O vacancy with added NH near the a-Al2O3/a-InGaZn4O7 interface, distance from interface 1 into the amorphous Al2O3: 0.1 Å by HSE06 (remark: one site in one model; shallow levels aren't counted; the passivant doesn't stay bonded at the defect; includes a wider rearrangement of the stack) => stable charge with the Fermi level at the VBM of amorphous InGaZn4O7 2 e, stable charge with the Fermi level at the CBM of amorphous InGaZn4O7 0.00 e
an O vacancy with added N near the interface of amorphous HfO2 on amorphous InGaZn4O7, 0.6 Å into the amorphous InGaZn4O7 from interface 1 by HSE06 (remark: one site in one model; shallow levels aren't counted; its depth differs with its charge) => stable charge with the Fermi level at the VBM of amorphous InGaZn4O7 2 e, stable charge with the Fermi level at the CBM of amorphous InGaZn4O7 -1 e